Formula; System; Method; Remark; Result
C-on-O substitutional defect near the amorphous Al2O3/amorphous InGaZn4O7 heterointerface; at a depth of 0.3 Å in amorphous Al2O3 from interface 1; r2SCAN; "one site in one model; includes a wider rearrangement of the stack; its depth differs with its charge; the same calculation in HSE06 missed its lab check"; transition level above valence band of amorphous InGaZn4O7 (+6/+4) 0.94 eV
In-on-Hf substitutional defect near the amorphous HfO2/amorphous InGaZn4O7 heterointerface; 7-coordinated site (all O) in amorphous HfO2, 2.6 Å away from interface 1; TASK; "one site in one model; a metastable level in HSE06; involves a charge at which the stack's own anions bond to each other; the same calculation in HSE06 missed its lab check"; transition level above valence band of amorphous InGaZn4O7 (+1/0) 0.58 eV